r2SCAN predicts that an O atom (of a hydroxyl; neighbours Ga at 1.93 Å (which has 4 O), In at 2.36 Å (6 O), Zn at 2.44 Å (5 O); H at 0.967 Å; 0.97 Å from the defect) at interstitial H (charge +1; as a hydroxyl; nearest metals Ga at 2.5 Å, Zn at 2.7 Å, In at 2.9 Å, Ga at 3.0 Å and In at 3.0 Å) in InGaZnO4 (amorphous, low density, 5.24 g/cm³) (remark: such values missed their lab check; a learned potential made the glass) has a quadrupole coupling C_Q of ¹⁷O of -6.76 MHz and a field-gradient asymmetry η of 0.29.